r²SCAN+rVV10 predicts that a shorted MFM stack of RuAl(110)/o-Hf0.5Zr0.5O2(001) (Pca21)/RuAl(110) (8 cation planes thick, ordered alloy, CsCl-type RuAl strained to fit the film, abrupt single-domain model, polarization counted from cubic fluorite, with 1/2 H added for each outermost cation at its top interface, polarized toward the top interface, at the interface that the polarization points away from) (remark: not checked against measurements) has a N_contacts/A for O(film)–Al(electrode) of 7.6 per nm², a shortest contact distance between film O and electrode Al atoms of 1.82 angstrom, a mean interfacial bond length between film O and electrode Al of 1.86 angstrom, a N_contacts/A for O(film)–Ru(electrode) of 11.4 per nm², a shortest contact distance between film O and electrode Ru atoms of 2.14 angstrom and a mean interfacial bond length between film O and electrode Ru of 2.22 angstrom.